Cu substituting for Al at the Σ3 (112)[1-10] symmetric tilt grain boundary in CsCl-type NiAl, 1.24 solute atoms per nm²
functional: r²SCAN
shortest Cu-Al distance: 2.44 Å
shortest Cu-Ni distance: 2.47 Å
expansion normal to the boundary, relative to the clean one: -0.02 Å

amorphous ternary oxide containing indium and gallium in a mole ratio of 2 to 1, Ga atom (bonded to 5 O at 1.87 to 2.32 Å), no defects, quench #2
functional: r2SCAN with semicore states
remark: such values missed their lab check; a learned potential made the glass
quadrupole coupling C_Q of ⁷¹Ga: 24.3 MHz

aqueous YCl2(H2O)-OY(OH)2(H2O) + HF2⁻ reaction (Y–O cleavage, Y2O3 cluster model), extra explicit waters: 3, etchant: 1 M, path: new group binds to the metal first
functional: ωB97M-V/SMD//B3LYP-D4
remark: this method missed its lab check; the metal has fewer neighbors than in many solids, so may react far more easily than its film; the metal may hold too few waters; ωB97M-V's barriers on metals are below measured ones; forms with a further bridge, which can be much lower, were left out
Gibbs energy barrier at 25 °C (largest rise from the reactants or any minimum reached first): 52.2 kJ/mol
log10 of the Eyring rate per bond in s⁻¹ (25 °C, 1 mol/L of etchant): 3.6

In-Ga-Zn oxide (amorphous, 2:1:1 metal atomic ratio), O atom (bonded to 2 In, 1 Ga and 1 Zn; 2.94 Å from the defect) at an O vacancy (charge 0; the missing O was bonded to 1 In, 1 Ga and 1 Zn; nearest metals Ga at 1.4 Å, In at 1.8 Å, Zn at 2.0 Å, In at 3.6 Å and In at 3.8 Å)
functional: LAK on r2SCAN geometries
remark: such values missed their lab check; a learned potential made the glass
quadrupole coupling C_Q of ¹⁷O: 0.86 MHz

gaseous AlF(NH2)2, name: diamidofluoroaluminium
functional: ωB97M-V without VV10//ωB97X-D3(BJ)
remark: not checked against measurements
mean static electronic polarizability: 6.19 Å³

vapor-phase ligand metathesis of RhF6 with Si2H6 giving RhHF5 and SiH3SiH2F
functional: CCSD(T)//ωB97X-D3(BJ)
remark: not checked against measurements; a large T1 diagnostic; a species has a lower, rearranged form
reaction enthalpy at 298 K: -162.5 kJ/mol

otherwise H-terminated Si(001)-(2×1), reaction Ge2H5* → GeH* + GeH4(g) (elimination from an adsorbed fragment; the group's GeH3 leaves with one of its own H atoms) at the two atoms of one dimer (Ge-Ge2H5 and Ge-H), surface cell area 2.36 nm²
functional: HSE06-D3(BJ)//r2SCAN+rVV10
remark: not checked against measurements; the saddle covers only part of the step
activation barrier (from the start of the path): 1.54 eV
reverse barrier (from an intermediate): 0.18 eV
overall barrier (largest rise from any state to a later one, desorption included): 1.74 eV

reaction MoCp2(NH)* → MoCp2* + NH* on Mo/N-terminated β-Mo2N(001)
functional: rev-vdW-DF2
remark: this method puts whole depositions too far uphill; the program warned about an electronic state
reaction energy (each species adsorbed separately): -0.44 eV